Calculated properties

With HSE06, we obtain for a neutral Bi(i) center in BiCsLiTl in R3m, No. 160 (32-atom supercell, referenced to the pure elements) (remark: doubtful: it includes the strain energy of another functional's geometry) a formation energy of 0.97 eV.

With PBEsol, we obtain for a neutral O(i) center in K3O9Ta2Ti in P-3m1, No. 164 (30-atom supercell, referenced to the pure elements) a formation energy of 1.11 eV.

With MACE-MPA-0 (machine-learned potential), we obtain for a neutral v(Zn) center (next to 4 Ir and 8 Zn) in CuIr2Zn5 in I4/mmm, No. 139 (32-atom supercell, referenced to the pure elements) a formation energy of 0.71 eV.

With OFR2, we obtain for a neutral v(Rh) center (8-fold site) in Mg4NiRh3 in R-3m, No. 166 (32-atom supercell, referenced to the pure elements) (remark: doubtful: it includes the strain energy of another functional's geometry) a formation energy of 1.03 eV.

With HSE06, we obtain for a neutral v(Zn) center in MnZnZr2 in P4/mmm, No. 123 (32-atom supercell, referenced to the pure elements) (remark: doubtful: it includes the strain energy of another functional's geometry) a formation energy of 1.88 eV.

With r2SCAN, we obtain for a neutral V vacancy in NiV2O6 in C2/c (36-atom cell, from the pure elements) a formation energy of 13.57 eV.

With PET-MAD-S 1.6 (machine-learned potential), we obtain for a neutral Ga(Rh) center in GaRhY in Pnma, No. 62 (24-atom supercell, referenced to the pure elements) a formation energy of 0.68 eV.

Calculations on a neutral v(Tl) center in F7FrTl2 in Cmmm, No. 65 (30-atom supercell, referenced to the pure elements) with HSE06 (remark: doubtful: it includes the strain energy of another functional's geometry) yield a formation energy of 10.38 eV.

Calculations on a neutral Ni(Sn) center (9-fold site) in Ca2NiSn2 in C2/m, No. 12 (30-atom supercell, referenced to the pure elements) with MS0 (remark: doubtful: it includes the strain energy of another functional's geometry) yield a formation energy of 1.85 eV.

Calculations on a neutral v(Mg) center (next to 12 Mg) in InMg7 in Fm-3m, No. 225 (64-site supercell, μ_Mg at the Mg-rich limit) with r2SCAN (remark: doubtful) yield a formation energy of 1.14 eV.

With PET-MAD-S 1.6 (machine-learned potential), we obtain for a neutral Va(V) center in C3Ta5V in P3m1, No. 156 (36-atom supercell, referenced to the pure elements) a formation energy of 4.67 eV.

Calculations on a neutral Cd(Zn) center (site 1 of 3) in ordered Cd0.625Zn0.375Se in Cm, No. 8 (32-atom supercell, referenced to the pure elements) with BEEF-vdW (remark: doubtful: it includes the strain energy of another functional's geometry) yield a formation energy of 0.31 eV.

Calculations on a neutral Ga vacancy (site 5 of 5) in Ga5N4As in R3m (30-atom cell, from the pure elements) with HSE06 (remark: doubtful: it includes the strain energy of another functional's geometry) yield a formation energy of 4.23 eV.

With PBEsol, we obtain for a neutral N(i) center in Al5N6Sc in P3m1, No. 156 (48-atom supercell, referenced to the pure elements) a formation energy of 3.32 eV.

With rVV10, we obtain for a neutral v(Hf) center in HfSTe in P21/m, No. 11 (24-atom supercell, referenced to the pure elements) a formation energy of 4.39 eV.

With vdW-DF2, we obtain for a neutral Va(V) center in Nb7V in I4/mmm, No. 139 (32-site supercell, μ_V at the V-rich limit) (remark: doubtful: it includes the strain energy of another functional's geometry) a formation energy of 1.93 eV.

With optB88-vdW, we obtain for a neutral v(Sr) center in CaMnO4Sr in I4mm, No. 107 (28-atom supercell, referenced to the pure elements) (remark: doubtful: it includes the strain energy of another functional's geometry) a formation energy of 8.72 eV.

With HSE06, we obtain for a neutral N(i) center in Si6Ti3V2Zr in Pm, No. 6 (24-atom supercell, referenced to the pure elements) (remark: doubtful: it includes the strain energy of another functional's geometry) a formation energy of -0.70 eV.

With HSE06, we obtain for a neutral Cd(Te) center (site 3 of 3) in Cd6Pb2Se5Te3 in P1, No. 1 (32-atom supercell, referenced to the pure elements) a formation energy of 2.88 eV.

With PBEsol, we obtain for a neutral Ar(i) center in ordered In0.5Al0.5P in P-4m2, No. 115 (32-atom supercell, referenced to the pure elements) a formation energy of 4.48 eV.

With PET-OMat-S (machine-learned potential), we obtain for a neutral Ga(Sb) center (site 5 of 5) in Al5As2Ga2Sb5 in R3m, No. 160 (42-atom supercell, referenced to the pure elements) a formation energy of 1.22 eV.

Calculations on a neutral N vacancy in OsCd2C6N6 in P-31m (30-atom cell, from the pure elements) with LDA (remark: doubtful: it includes the strain energy of another functional's geometry) yield a formation energy of 5.11 eV.

With SCAN+rVV10, we obtain for a neutral B(i) center in Al5SnSr5 in P-6m2, No. 187 (44-atom supercell, referenced to the pure elements) (remark: doubtful: it includes the strain energy of another functional's geometry) a formation energy of 1.72 eV.

Calculations on a neutral v(Sc) center in Ga6HfSc in P4/mmm, No. 123 (32-atom supercell, referenced to the pure elements) with r2SCAN+SOC (remark: doubtful) yield a formation energy of 2.27 eV.

With PET-OMat-S (machine-learned potential), we obtain for a neutral v(Sb) center in Cs2Sb2Sn in C2/c, No. 15 (30-atom supercell, referenced to the pure elements) a formation energy of 0.68 eV.

With PBEsol, we obtain for a neutral K interstitial in Rb2KYF6 in P21/c (40-atom cell, from the pure elements) a formation energy of 2.09 eV.

With BLYP, we obtain for a neutral Cd(Sr) center in CdCl6Cs2Sr in Fm-3m, No. 225 (40-atom supercell, referenced to the pure elements) (remark: doubtful: it includes the strain energy of another functional's geometry) a formation energy of 4.14 eV.

With PET-MAD-S 1.6 (machine-learned potential), we obtain for a neutral v(Al) center (site 4 of 5) in Al7Ba2Ge in P-4m2, No. 115 (40-atom supercell, referenced to the pure elements) a formation energy of 1.08 eV.

Calculations on a neutral v(Y) center (next to 12 Ni and 4 Y) in MgNi8Y3 in Cm, No. 8 (36-atom supercell, referenced to the pure elements) with PBEsol (remark: doubtful: it relaxed to a cell whose proportions differ from the given one's by over 8%) yield a formation energy of 1.54 eV.

Calculations on a neutral Y vacancy in Y2Sc4InN7 in R-3m (42-atom cell, from the pure elements) with r2SCAN+D3(BJ) yield a formation energy of 9.04 eV.

Calculations on a neutral O(i) center in Ag4Al7Ca3 in P-1, No. 2 (28-atom supercell, referenced to the pure elements) with SevenNet-0 (machine-learned potential) yield a formation energy of -3.27 eV.

With SevenNet-l3i5+D3(BJ) (machine-learned potential), we obtain for a neutral Rb(i) center in hexagonal F6GeRb2 in P63mc, No. 186 (36-atom supercell, referenced to the pure elements) a formation energy of -1.13 eV.